Relaxed structures from a DFT study of Ti on Ga's site at the Ga core of the 90° Shockley partial in GaAs (F-43m)

They can include metastable forms and reference structures, such as a clean host or a free molecule. Learned potentials proposed many of the starting structures, and made any amorphous part.

The defect in the dipole's cell (As288Ga287Ti, charge +1, net moment 2 μB), relaxed in r2SCAN:
576
Lattice="19.6274 -19.6999 0.0151 21.968 19.6999 -0.0305 0 0 16.0337" pbc="T T T"
As 20.441 -16.823 0.029
Ga 22.72 -15.98 0.016
As 15.679 -13.536 0.02
As 22.622 -13.527 0.015
Ga 17.997 -12.713 0.019
Ga 24.9 -12.668 0.008
As 10.979 -10.262 0.026
As 17.967 -10.253 0.011
As 24.877 -10.227 0.001
Ga 13.31 -9.428 0.005
Ga 20.284 -9.435 0.007
As 20.321 -6.976 0.001
Ga 29.51 -6.193 0.007
Ga 8.624 -6.112 0.02
As 29.569 -3.739 -0.007
As 8.566 -3.638 0.013
Ga 3.836 -2.872 0.026
Ga 14.319 0.636 0.008
As 35.451 2.818 0.013
Ga 37.759 3.704 0.002
As 30.601 6.097 0.022
As 16.677 6.174 -0.005
As 23.579 6.168 -0.009
Ga 32.939 6.946 0.003
Ga 18.986 6.985 -0.009
Ga 25.915 6.978 -0.004
As 12.134 9.41 -0.014
As 19.012 9.432 -0.002
As 25.953 9.442 -0.003
Ga 14.429 10.211 0.018
Ga 21.317 10.26 -0.006
Ga 28.282 10.263 0.009
As 21.287 12.715 -0.004
As 28.269 12.737 -0.004
Ga 16.692 13.47 -0.01
Ga 23.592 13.54 -0.006
As 23.497 15.997 -0.006
Ga 18.86 16.798 -0.01
As 3.505 -0.416 0.101
Ga 1.152 0.425 0.057
Ga 30.595 3.608 0.062
As 14.407 12.646 0.054
Ga 31.884 -3.013 0.184
As 32.445 -0.624 0.679
As 34.719 -0.613 1.763
As 12.211 -3.594 1.885
As 28.774 -0.473 1.912
Ga 24.322 0.428 1.918
As 16.987 -16.82 2.028
Ga 19.285 -15.984 2.03
As 19.167 -13.533 2.021
As 26.045 -13.49 2
Ga 14.468 -12.756 2.024
Ga 21.468 -12.71 2.017
As 14.463 -10.271 2.016
As 21.436 -10.256 2.009
As 28.301 -10.237 1.99
Ga 30.615 -9.499 1.997
Ga 9.815 -9.41 2.033
Ga 16.797 -9.444 2.017
Ga 23.736 -9.427 2.007
As 30.607 -7.076 1.997
As 16.838 -6.974 2.017
As 23.766 -6.976 1.998
As 9.829 -6.916 2.023
Ga 19.174 -6.16 2.005
Ga 26.072 -6.166 1.992
Ga 12.173 -6.08 1.962
As 5.065 -3.652 2.036
As 19.3 -3.697 2.004
As 26.163 -3.712 1.982
Ga 35.111 -3.031 2.008
Ga 14.63 -2.88 1.964
Ga 21.639 -2.86 1.988
Ga 28.471 -2.929 1.99
As 15.069 -0.431 2.019
As 21.961 -0.411 1.971
Ga 17.432 0.422 1.987
Ga 39.283 0.426 1.998
As 4.239 2.903 2.014
As 10.845 2.882 2.021
As 17.68 2.87 1.989
As 24.629 2.874 1.974
Ga 34.156 3.56 2.011
Ga 13.122 3.73 2.026
Ga 20.005 3.705 1.987
Ga 27.01 3.663 1.984
Ga 6.488 3.775 1.988
As 27.085 6.134 1.993
As 34.099 6.064 2
As 13.224 6.169 2
As 20.114 6.158 1.996
Ga 29.436 6.934 2.032
Ga 8.695 7.041 1.962
Ga 15.535 6.955 2.007
Ga 22.432 6.99 1.995
As 15.564 9.396 2.017
As 22.473 9.448 2
As 29.461 9.423 2.012
Ga 17.857 10.232 2.005
Ga 24.793 10.274 2
As 17.828 12.682 2.008
As 24.778 12.74 2
Ga 20.116 13.519 2
Ga 27.101 13.573 2.004
As 20.013 15.973 1.996
Ga 22.295 16.812 1.992
As 21.982 19.27 2.002
Ga 32.895 -6.3 2.1
Ga 7.404 -2.813 2.056
Ga 4.678 0.479 2.063
As 31.705 2.765 2.117
As 32.859 -3.875 2.209
As 7.177 -0.316 2.174
Ti 9.957 0.477 2.159
Ga 31.029 0.383 2.391
As 11.728 -0.405 3.743
As 38.086 -0.433 3.94
Ga 27.648 0.395 3.885
Ga 35.691 0.401 3.93
As 20.441 -16.825 4.031
Ga 22.72 -15.982 4.044
As 15.673 -13.551 4.025
As 22.613 -13.535 4.024
Ga 17.992 -12.725 4.023
Ga 24.9 -12.708 4.019
As 10.98 -10.275 4.031
As 17.968 -10.265 4.016
As 24.86 -10.266 4.01
Ga 27.153 -9.464 4.001
Ga 13.303 -9.408 4.014
Ga 20.284 -9.443 4.012
As 20.323 -6.985 4.004
As 27.154 -7.035 3.998
As 13.323 -6.917 3.995
Ga 29.466 -6.33 4
Ga 22.636 -6.154 3.999
Ga 15.675 -6.123 4.015
Ga 8.673 -6.046 4.038
As 29.457 -3.919 3.979
As 36.231 -3.758 4.042
As 22.753 -3.698 3.988
As 15.765 -3.648 4.015
As 8.694 -3.533 4.049
Ga 3.808 -2.876 4.026
Ga 18.148 -2.859 3.999
Ga 25.069 -2.873 3.981
Ga 11.154 -2.82 3.97
As 3.498 -0.416 4.013
As 18.46 -0.409 4.031
As 25.34 -0.422 3.955
Ga 1.151 0.424 4.004
Ga 20.834 0.425 3.987
Ga 14.01 0.454 4.033
As 28.146 2.822 4.01
As 35.414 2.848 4.005
As 14.267 2.888 3.989
As 21.132 2.872 3.986
As 7.553 3.045 4.037
Ga 16.579 3.701 4
Ga 23.477 3.702 3.981
Ga 37.75 3.689 3.992
Ga 9.817 3.913 3.981
As 16.668 6.147 4.008
As 23.587 6.162 3.992
As 9.82 6.313 3.985
Ga 32.939 6.929 4.013
Ga 12.13 7.027 4.004
Ga 18.974 6.972 4.001
Ga 25.923 6.98 3.995
As 12.131 9.449 4.002
As 19.006 9.422 4.006
As 25.967 9.451 4
Ga 14.44 10.202 4.03
Ga 21.309 10.256 4.003
Ga 28.299 10.284 4.01
As 21.278 12.711 4.004
As 28.306 12.771 4.006
Ga 16.688 13.494 4.019
Ga 23.582 13.535 4
As 23.476 15.992 3.996
Ga 18.851 16.816 3.992
Ga 30.571 3.607 4.114
As 30.592 6.093 4.063
As 14.424 12.625 4.066
Ga 31.672 -3.046 4.207
Ga 8.105 0.68 4.35
As 31.145 -0.641 4.681
Ga 10.407 0.617 5.468
As 28.856 -0.632 5.739
As 10.909 2.977 5.938
As 16.958 -16.83 6.031
Ga 19.265 -16.002 6.034
As 19.156 -13.546 6.03
As 26.029 -13.479 6.045
Ga 14.504 -12.717 6.031
Ga 21.458 -12.721 6.03
As 21.425 -10.267 6.02
As 14.483 -10.247 6.014
As 28.296 -10.227 6.016
Ga 30.608 -9.476 6.024
Ga 9.817 -9.418 6.037
Ga 16.811 -9.433 6.016
Ga 23.724 -9.44 6.013
As 30.601 -7.053 6.027
As 16.851 -6.969 6.004
As 23.749 -6.992 6.006
As 9.828 -6.924 6.04
Ga 19.183 -6.155 6.004
Ga 26.053 -6.197 6.004
Ga 12.173 -6.087 6.023
As 26.116 -3.753 5.993
As 5.01 -3.701 6.026
As 19.307 -3.697 5.991
As 12.231 -3.596 6.036
Ga 28.419 -3.034 5.966
Ga 21.644 -2.863 5.992
Ga 35.064 -2.922 6.031
Ga 7.316 -2.831 6.026
Ga 14.633 -2.793 6.045
As 34.758 -0.464 5.98
As 21.956 -0.414 5.983
Ga 17.3 0.422 6.047
Ga 24.286 0.436 5.973
Ga 39.251 0.414 5.96
As 4.218 2.887 6.036
As 17.682 2.864 6.003
As 24.609 2.88 5.993
Ga 13.206 3.745 6.003
Ga 20.005 3.694 5.993
Ga 26.974 3.69 5.988
Ga 34.233 3.674 6.047
As 34.152 6.14 6.018
As 13.25 6.184 5.995
As 20.115 6.151 6.001
As 27.073 6.152 6.006
Ga 8.683 7.049 6.005
Ga 15.551 6.975 6.018
Ga 22.432 6.978 5.997
Ga 29.42 6.958 6.044
As 15.573 9.412 6.034
As 22.468 9.435 6.004
As 29.454 9.437 6.023
Ga 17.867 10.239 6.012
Ga 24.785 10.254 6.004
As 17.836 12.684 6.016
As 24.757 12.715 6.003
Ga 20.119 13.536 6.006
Ga 27.072 13.538 6.004
As 20.014 15.992 6
Ga 22.297 16.826 5.998
As 21.998 19.286 5.976
Ga 32.897 -6.282 6.077
As 32.855 -3.858 6.146
As 6.792 -0.4 6.09
Ga 4.499 0.433 6.056
As 31.898 2.826 6.123
Ga 6.462 3.789 6.06
As 14.899 -0.337 6.159
Ga 32.474 0.43 6.406
As 10.161 -0.401 7.706
Ga 10.816 -2.798 7.932
As 25.49 -0.42 7.914
Ga 27.893 0.408 7.871
As 20.422 -16.83 8.042
Ga 22.701 -15.991 8.048
As 15.676 -13.543 8.039
As 22.61 -13.537 8.036
Ga 17.994 -12.719 8.036
Ga 24.884 -12.668 8.035
As 10.981 -10.269 8.045
As 17.966 -10.257 8.025
As 24.864 -10.23 8.023
Ga 13.312 -9.435 8.024
Ga 20.283 -9.436 8.023
Ga 27.162 -9.423 8.017
As 13.356 -6.959 8.002
As 20.32 -6.977 8.014
As 27.179 -6.989 8.015
Ga 15.701 -6.151 8.01
Ga 29.485 -6.219 8.026
Ga 8.595 -6.135 8.041
Ga 22.636 -6.15 8.011
As 29.522 -3.781 8.008
As 36.216 -3.761 8.024
As 8.507 -3.672 8.045
As 15.829 -3.691 7.996
As 22.757 -3.69 8
Ga 3.817 -2.87 8.042
Ga 18.187 -2.871 8.001
Ga 25.078 -2.861 7.996
As 18.524 -0.425 7.983
As 38.22 -0.433 7.996
Ga 1.132 0.415 8.045
Ga 20.847 0.426 7.977
Ga 35.885 0.351 7.999
As 28.182 2.849 7.969
As 35.441 2.809 8.031
As 7.614 2.896 8.021
As 21.133 2.873 7.999
As 14.353 3.006 8.009
Ga 23.47 3.708 7.997
Ga 37.746 3.695 8.021
Ga 9.852 3.797 7.971
Ga 16.636 3.764 8.007
As 30.599 6.094 8.043
As 9.831 6.226 7.983
As 16.708 6.195 8.017
As 23.578 6.162 8.006
Ga 32.94 6.937 8.027
Ga 12.129 7.003 7.998
Ga 19.003 7.002 8.008
Ga 25.912 6.97 8.013
As 12.132 9.427 8.002
As 19.023 9.446 8.015
As 25.946 9.432 8.014
Ga 14.429 10.225 8.037
Ga 28.273 10.249 8.028
Ga 21.322 10.27 8.008
As 21.285 12.722 8.009
As 28.248 12.716 8.017
Ga 16.681 13.499 8.013
Ga 23.588 13.542 8.008
As 23.484 15.997 8.003
Ga 18.847 16.808 8.007
As 3.483 -0.415 8.094
Ga 7.886 0.423 8.104
Ga 30.592 3.606 8.087
As 14.402 12.66 8.075
Ga 31.81 -3.008 8.177
Ga 13.865 0.626 8.258
As 32.297 -0.657 8.579
Ga 11.636 0.63 9.339
As 12.244 -3.576 9.879
As 34.69 -0.523 9.926
Ga 24.331 0.427 9.93
As 10.961 2.945 9.941
As 16.979 -16.827 10.046
Ga 19.275 -15.992 10.048
As 19.165 -13.537 10.039
As 26.037 -13.497 10.018
Ga 14.467 -12.76 10.045
Ga 21.464 -12.712 10.037
As 14.465 -10.275 10.034
As 21.432 -10.258 10.028
As 28.301 -10.241 10.01
Ga 30.613 -9.49 10.016
Ga 16.798 -9.447 10.03
Ga 23.73 -9.424 10.028
As 30.609 -7.069 10.016
As 16.843 -6.978 10.024
As 23.759 -6.975 10.019
As 9.831 -6.91 10.037
Ga 19.177 -6.159 10.019
Ga 26.064 -6.167 10.017
Ga 12.178 -6.065 9.968
As 19.307 -3.698 10.013
As 26.152 -3.714 10.007
Ga 21.644 -2.858 10.004
Ga 28.459 -2.934 10.01
Ga 35.112 -2.921 10.04
Ga 14.682 -2.821 9.977
As 28.746 -0.478 9.954
As 15.214 -0.408 10.014
As 21.975 -0.41 9.972
Ga 17.5 0.419 10.011
Ga 39.303 0.419 10.011
As 4.228 2.873 10.03
As 17.713 2.873 10.006
As 24.63 2.874 9.992
Ga 34.17 3.543 10.043
Ga 20.019 3.707 10.007
Ga 27.011 3.663 10.002
Ga 6.472 3.765 9.995
Ga 13.2 3.84 9.977
As 27.086 6.134 10.011
As 34.101 6.053 10.023
As 20.125 6.16 10.011
As 13.268 6.252 10.016
Ga 8.689 7.034 9.977
Ga 15.572 7.002 10.019
Ga 22.436 6.991 10.012
As 15.581 9.433 10.035
As 22.472 9.447 10.015
As 29.462 9.422 10.031
Ga 17.871 10.257 10.019
Ga 24.788 10.268 10.017
As 17.834 12.701 10.02
As 24.764 12.729 10.016
Ga 20.121 13.532 10.015
Ga 27.081 13.56 10.023
As 20.015 15.981 10.007
Ga 22.295 16.816 10.007
As 22.003 19.274 10.016
Ga 9.817 -9.406 10.05
Ga 32.89 -6.257 10.116
As 5.031 -3.677 10.052
Ga 7.346 -2.804 10.089
Ga 4.65 0.429 10.098
As 31.713 2.746 10.131
Ga 29.438 6.932 10.053
As 32.864 -3.831 10.2
As 7.029 -0.349 10.234
Ga 31.022 0.359 10.369
As 11.756 -0.358 11.665
Ga 11.196 -2.756 11.937
Ga 27.631 0.4 11.915
Ga 35.839 0.398 11.908
Ga 22.72 -15.991 12.048
As 15.681 -13.545 12.044
As 22.614 -13.541 12.041
Ga 17.997 -12.719 12.041
Ga 24.898 -12.708 12.031
As 10.98 -10.273 12.048
As 17.97 -10.261 12.033
As 24.861 -10.265 12.027
Ga 27.157 -9.468 12.021
Ga 13.302 -9.402 12.028
Ga 20.284 -9.439 12.03
As 20.322 -6.981 12.023
As 27.157 -7.038 12.019
As 13.324 -6.908 12.005
Ga 29.468 -6.324 12.018
Ga 15.683 -6.137 12.023
Ga 22.634 -6.149 12.021
Ga 8.677 -6.018 12.045
As 29.465 -3.913 11.998
As 36.247 -3.751 12.038
As 15.79 -3.67 12.013
As 22.752 -3.694 12.011
As 8.714 -3.506 12.047
Ga 3.799 -2.881 12.046
Ga 18.169 -2.866 12.016
Ga 25.067 -2.87 12.007
As 18.557 -0.423 12.029
As 25.328 -0.419 11.983
As 38.201 -0.429 12.007
Ga 1.157 0.421 12.04
Ga 14.054 0.419 11.97
Ga 20.895 0.427 12.008
As 28.146 2.823 12.03
As 35.44 2.841 12.038
As 14.284 2.88 11.955
As 21.145 2.878 12.01
As 7.565 2.994 12.015
Ga 16.58 3.7 11.997
Ga 23.484 3.707 12.002
Ga 37.756 3.696 12.016
Ga 9.832 3.829 11.957
As 16.679 6.149 12.018
As 23.592 6.167 12.011
As 9.838 6.252 11.969
Ga 32.941 6.93 12.028
Ga 12.129 7.036 12.013
Ga 18.981 6.974 12.013
Ga 25.927 6.985 12.012
As 19.011 9.423 12.018
As 12.129 9.457 12.022
As 25.969 9.455 12.016
Ga 14.438 10.217 12.043
Ga 21.311 10.256 12.019
Ga 28.302 10.292 12.026
As 21.277 12.71 12.019
As 28.311 12.779 12.019
Ga 16.693 13.505 12.031
Ga 23.579 13.532 12.018
As 23.471 15.987 12.014
Ga 18.873 16.818 12.016
As 20.438 -16.827 12.051
As 3.487 -0.421 12.068
Ga 30.581 3.588 12.126
As 30.597 6.082 12.082
As 14.424 12.643 12.076
Ga 31.684 -3.037 12.211
Ga 8.091 0.61 12.297
As 31.177 -0.634 12.719
Ga 10.325 0.625 13.368
As 28.872 -0.617 13.755
As 34.837 -0.467 13.943
As 10.905 2.955 13.948
Ga 13.181 3.74 13.925
As 19.162 -13.539 14.049
As 26.04 -13.487 14.049
Ga 14.506 -12.71 14.044
Ga 21.464 -12.715 14.044
As 21.429 -10.261 14.037
As 28.309 -10.254 14.025
As 14.482 -10.24 14.03
Ga 30.611 -9.475 14.045
Ga 16.812 -9.433 14.035
Ga 23.729 -9.435 14.029
As 16.85 -6.971 14.022
As 23.754 -6.987 14.025
As 30.609 -7.047 14.045
As 9.834 -6.91 14.046
Ga 19.182 -6.158 14.026
Ga 26.06 -6.191 14.021
Ga 12.175 -6.067 14.03
As 5.022 -3.701 14.039
As 19.31 -3.7 14.016
As 26.132 -3.747 14.014
As 12.23 -3.572 14.029
Ga 28.436 -3.017 13.982
Ga 14.646 -2.874 14.044
Ga 21.647 -2.862 14.017
Ga 35.097 -2.93 14.029
Ga 7.337 -2.845 14.037
As 15.05 -0.423 14.023
As 21.967 -0.414 14.023
Ga 17.43 0.426 14.021
Ga 24.288 0.442 14.005
Ga 39.328 0.423 14.001
As 4.235 2.885 14.042
As 17.678 2.873 14.014
As 24.613 2.886 14.015
Ga 20.009 3.701 14.013
Ga 26.977 3.698 14.005
Ga 6.484 3.78 14.029
As 34.154 6.146 14.035
As 13.248 6.177 14.002
As 20.115 6.154 14.019
As 27.075 6.159 14.024
Ga 8.705 7.01 13.996
Ga 15.548 6.973 14.017
Ga 22.433 6.981 14.016
As 15.572 9.41 14.044
As 22.468 9.437 14.021
As 29.458 9.443 14.038
Ga 17.868 10.231 14.022
Ga 24.787 10.257 14.021
As 17.842 12.675 14.023
As 24.76 12.716 14.02
Ga 20.125 13.528 14.025
Ga 27.077 13.541 14.018
As 20.026 15.981 14.022
Ga 22.308 16.821 14.024
As 22.043 19.283 14.028
As 16.973 -16.827 14.056
Ga 19.274 -15.994 14.055
Ga 9.818 -9.407 14.05
Ga 32.906 -6.275 14.094
As 6.822 -0.423 14.125
Ga 4.52 0.433 14.104
As 31.919 2.812 14.148
Ga 34.25 3.681 14.055
Ga 29.424 6.962 14.057
As 32.878 -3.844 14.156
Ga 32.589 0.427 14.415
As 10.601 -0.227 15.792
As 25.491 -0.417 15.938
Ga 27.891 0.415 15.88
Ga 35.942 0.378 15.924
Ga 27.179 -9.421 16.022
As 13.348 -6.95 16.017
As 27.202 -6.978 16.025
Ga 15.699 -6.163 16.032
Ga 22.638 -6.15 16.029
As 36.235 -3.791 16.022
As 15.826 -3.701 16.025
As 22.76 -3.69 16.022
Ga 18.186 -2.879 16.024
Ga 25.082 -2.858 16.011
Ga 10.871 -2.704 15.953
As 18.518 -0.43 16.022
As 38.249 -0.437 16.009
Ga 20.847 0.428 16.012
Ga 8.053 0.462 15.991
As 7.615 2.912 16.021
As 21.13 2.875 16.019
As 28.184 2.854 15.984
As 14.248 3.017 16.009
Ga 16.604 3.74 16.021
Ga 23.47 3.713 16.017
Ga 9.863 3.785 15.999
As 9.837 6.213 16.005
Ga 12.131 6.983 16.012
